* monoclinic Br6InK2Pu (P21/c): r²SCAN+rVV10 shifted to the HSE06 gap refractive index at 589 nm at 5° to the c axis 1.88, refractive index n for 589 nm light polarised nearly normal to the b–c plane 1.89, b-axis refractive index at 589 nm 1.90